BaAgCuF6 in P312, #149 | DFT-r2SCAN | modulus of elasticity in shear 14.2 GPa | modulus of elasticity 39.1 GPa | Poisson's ratio 0.38 | density 4.69 g cm⁻³ | bulk modulus 51.6 GPa | universal anisotropy 2.0
Pd8In2S in P4/mmm, #123 | DFT-r2SCAN | second-order elastic constant C11 207 GPa | second-order elastic constant C12 142 GPa | second-order elastic constant C13 127 GPa | second-order elastic constant C33 221 GPa | second-order elastic constant C44 51.1 GPa | second-order elastic constant C66 72.3 GPa
Ba5Ga2Sb in I4/mcm | DFT-r2SCAN | Vzz at the Ga nucleus -3.41 ×10²¹ V/m² | η of the EFG at Ga 0.81 | absolute value of eQV_zz/h at the gallium nucleus 14.1 MHz | highest zero-field quadrupole resonance frequency of the Ga nuclei 7.79 MHz | Vzz at the Sb nucleus 5.60 ×10²¹ V/m² | η of the EFG at Sb 0.00
Co2B in I4/mcm, #140 | DFT-r2SCAN | color coordinate L* 78 | redness (a*) 4 | b* value 0.00 | chroma C* 4
Y2Co2Ag in Cmmm, #65 | DFT-r2SCAN | Vzz at the Y nucleus 4.27 ×10²¹ V/m² | η of the EFG at Y 0.84 | Vzz at the Co nucleus 2.93 ×10²¹ V/m² | η of the EFG at Co 0.69 | absolute value of eQV_zz/h at the cobalt nucleus 29.7 MHz | highest zero-field quadrupole resonance frequency of the Co nuclei 6.05 MHz
Ag5BiTe6 in C2/m, #12 | r²SCAN+rVV10 | occupied Te 5s band center relative to the Fermi level -11.26 eV | Te 5p electron count per atom (filled states) 4.5 | occupied Te 5p band center relative to the Fermi level -2.80 eV
K3NpS4 in P2/c, #13 | r²SCAN+rVV10 | closest Np–S contact distance 2.56 Å | closest K–S contact distance 3.03 Å
YNi2Zn5 in Immm, #71 | DFT-r2SCAN | closest Ni–Zn contact distance 2.38 Å | closest Y–Ni contact distance 2.93 Å
Bi4Te3S3 in R3m | r²SCAN+rVV10 | Bi 6s electron count per atom (filled states) 2.0 | DOS-weighted average of E − E_VBM over occupied Bi 6s states -10.49 eV | Bi 6p electron count per atom (filled states) 2.4 | Te 5s electron count per atom (filled states) 1.9 | DOS-weighted average of E − E_VBM over occupied Te 5s states -10.54 eV | Te 5p electron count per atom (filled states) 4.3
Fe3GaAl in R-3m, #166 | DFT-r2SCAN | ħω_p (intraband, unscreened) 3.86 eV | smallest eigenvalue of the unscreened plasma frequency tensor 3.31 eV | lowest plasmon energy 16.54 eV | Q_LSP (−ε′/ε″) at 633 nm 0.16 | total solar absorptance of an opaque surface 40 % | luminous transmittance of a 10 nm thick film 22 %
AlNb3(PO4)6 in R3, #146 | DFT-r2SCAN | Vzz at the Al nucleus 0.068 ×10²¹ V/m² | η of the EFG at Al 0.00 | absolute value of eQV_zz/h at the aluminum nucleus 0.240 MHz | highest zero-field quadrupole resonance frequency of the Al nuclei 0.072 MHz
ZnIn2F4 in I4/mmm | DFT-r2SCAN | density 5.25 g cm⁻³
Hf2Al6Si in C2/m, #12 | DFT-r2SCAN | second-order elastic constant C46 2.7 GPa
Ni5SiS2 in I4/mmm, #139 | r²SCAN+rVV10 | logarithmic volume derivative of the magnetic moment 2.05 | bulk modulus 59.2 GPa
AgRuF7 in P21/c, #14 | r²SCAN+rVV10 | hydrostatic pressure coefficient of the energy gap -4.6 meV/GPa | computed band-gap deformation potential dE_g/d ln V 0.11 eV | computed direct band gap deformation potential ∂Eg,dir/∂ln V 0.04 eV | logarithmic volume derivative of the magnetic moment 0.01 | bulk modulus 24.5 GPa
AgBiAuSe3 in P21/m, #11 | r²SCAN+rVV10 | color coordinate L* 71 | redness (a*) -2 | b* value -8 | chroma C* 8
Sr3Ag7In2 in R-3m, #166 | DFT-r2SCAN | D(EF) 0.52 per eV per atom
Tl2CuNiCl6 in I4/mmm, #139 | DFT-HSE06 | computed bandgap 2.04 eV
C5H8O7P2S2 in C2/c, #15 | r²SCAN+rVV10 | mean Bader charge on carbon atoms -0.17 e | mean Bader charge on hydrogen atoms 0.40 e | mean Bader charge on phosphorus atoms 3.66 e | mean Bader charge on oxygen atoms -1.45 e | mean Bader charge on sulfur atoms 0.24 e
Na2MnF5 in P21/c, #14 | r²SCAN+U | Mn 3d electron count per atom (filled states) 4.8 | DOS-weighted average of E − E_VBM over occupied Mn 3d states -3.46 eV | F 2p electron count per atom (filled states) 5.7 | DOS-weighted average of E − E_VBM over occupied F 2p states -3.48 eV
PdSe2O5 in C2/c, #15 | r²SCAN+rVV10 | mean Bader charge on palladium atoms 0.99 e | mean Bader charge on selenium atoms 2.12 e | mean Bader charge on oxygen atoms -1.05 e
Ce2WC2 in P42/mnm, #136 | DFT-r2SCAN | ⟨V_Bader⟩(Ce) 20.7 Å^3 | ⟨V_Bader⟩(W) 16.5 Å^3 | ⟨V_Bader⟩(C) 13.0 Å^3
SrNi2(PO4)2·2H2O in C2/m, #12 | r²SCAN+U | ⟨μ_spin(Ni)⟩ including induced moments 2 μB
YRhBi in F-43m, #216 | DFT-r2SCAN | ε″ (interband, 0.5 eV) 28 | ε″ (interband, 0.75 eV) 6.6 | ε″ (interband, 1 eV) 2.3 | ε″ (interband, 1.25 eV) 1.3 | ε″ (interband, 1.5 eV) 1.2 | ε″ (interband, 2 eV) 9.9
Ca2Zn4InGa3 in P-4m2, #115 | DFT-r2SCAN | ε″ (interband, 0.5 eV) 38 | ε″ (interband, 0.75 eV) 25 | ε″ (interband, 1 eV) 15 | ε″ (interband, 1.25 eV) 12 | ε″ (interband, 1.5 eV) 14 | ε″ (interband, 2 eV) 20
CaHPO4·2H2O in Cc, #9 | DFT-HSE06 | computed bandgap 7.41 eV
V7Mo3Cr2 in I4/mmm, #139 | DFT-r2SCAN | reflectivity (450 nm) 57 % | reflectivity (550 nm) 59 % | reflectivity (633 nm) 58 % | reflectivity (650 nm) 58 %
C2H4N5NaO6 in C2/c, #15 | r²SCAN+rVV10 | ⟨V_Bader⟩(Na) 8.8 Å^3 | ⟨V_Bader⟩(C) 5.4 Å^3 | ⟨V_Bader⟩(O) 18.0 Å^3 | ⟨V_Bader⟩(N) 10.6 Å^3 | ⟨V_Bader⟩(H) 2.1 Å^3
Y4C in P-3m1, #164 | DFT-r2SCAN | interstitial electron count per f.u. 0.27
Hf3Ru2Pt in P4/mmm, #123 | DFT-r2SCAN | ε′(633 nm) -1.5 | imaginary part of the dielectric function at 633 nm 16
Cu4Ag3 in C2/m, #12 | DFT-r2SCAN | mean Bader charge on copper atoms 0.04 e | mean Bader charge on silver atoms -0.05 e
Ca2RhCuIn in Imm2 | DFT-r2SCAN | 3d-projected local density of states at the Fermi level per eV per calcium atom 0.31 | 4d-projected local density of states at the Fermi level per eV per rhodium atom 0.55 | 3d-projected local density of states at the Fermi level per eV per copper atom 0.096 | 5s-projected local density of states at the Fermi level per eV per indium atom 0.043 | 5p-projected local density of states at the Fermi level per eV per indium atom 0.94